Computed values

We ran DFT-PBEsol on Y5S6 (C2/m) and found that its bulk modulus is 80 GPa.
We ran PET-OMat-S (machine-learned potential) on Pt₅Nb₂Ta₂ (Immm) and found that its bulk modulus is 219 GPa.
We ran DFT-PBEsol on Y₄CSeS₂ (P2/m) and found that its bulk modulus is 100 GPa.
We ran DFT-PBEsol on Fr₃Sb (I4/mmm) and found that its bulk modulus is 12 GPa.
When NiPdCo₃ (R3m) is calculated with EAM (force field), the bulk modulus is 170 GPa.
When chalcopyrite AlCuSe₂ is calculated with hybrid DFT (HSE06), the bulk modulus is 71 GPa. In the lab, it shows a bulk modulus of 84 GPa (chalcopyrite).
When TiAu2Zn2 (Cmcm) is calculated with DFT-PBEsol, the bulk modulus is 143 GPa.
When KMgCuSe2 (P2/c) is calculated with DFT-PBEsol, the bulk modulus is 19 GPa.